DFT results

At the HSE06@PBE level, the (0001) surface of 2H-Si (hydrogen-terminated film, 12.7 Å thick) shows an EA of 3.54 eV. According to PBEsol, the (100) surface of CuSnO2 (I4mm) (t_film = 7.7 Å) has a work function of 4.85 eV. According to PBE, LuNbO4 (P2/c) (remark: doubtful: it includes the strain energy of another functional's geometry) has an E_form of -3.12 eV atom⁻¹. According to r2SCAN, C14 ZrMn2 (P63/mmc) has a magnetization M of 0.68 Bohr magnetons per atom. According to PBE+D3(BJ), a nitrogen-on-sulfur substitution (N_S) (site 4 of 5) in ordered WS1.25Se0.75 (P3m1) (sublattice concentration 1/15) has a lattice constant a of 3.192 Å, a unit cell dimension c of 24.64 Å, an average distance from the dopant site to its 3 nearest neighbors of 2.027 Å and a change in average atomic volume of -0.952 %. According to HSE06@PBE, the (10-10) surface of Ca2NH (P-3m1) (12.0 Å film) has a calculated band gap of 1.47 eV. According to LDA, Ge4S2SeTe (Pm) (remark: doubtful: it includes the strain energy of another functional's geometry) has an E_form of -0.17 eV atom⁻¹. At the PBEsol level, the (100) surface of ordered Sn0.5Si0.5O2 (Pmn21) (t_film = 4.4 Å) shows a specific surface energy of 1.76 J m⁻². At the SevenNet-l3i5 (machine-learned potential) level, ordered Zn0.5Hg0.5Te (R3m) shows an average volume per atom of 33.1 A^3/atom. According to PBE+D3(BJ), an ultrathin sheet of 3R-WS2 (R3m) (layer count 3) has a cleaving energy of 0.58 J m⁻². At the PBE+D3(BJ) level, a neutral vacancy on the tungsten sublattice (V_W) in NbWSSe3 (P3m1) (24-atom supercell, referenced to the pure elements) shows a formation energy E_f of 4.72 eV. According to PBE+D3(BJ), Au5CuSn6 (P-3m1) has a calculated band gap of 0.00 eV.